We ran HSEsol on trigonal Ba2(SO4)2·H2O [P31, no. 144] and found that its computed energy gap is 7.48 eV. We ran r2SCAN+rVV10 on SrPbS2 [I41/amd] and found that its calculated density is 5.57 g/cm3, its ΔE vs. competing phases is 7 meV/atom and its cohesion energy is 4.38 eV per atom.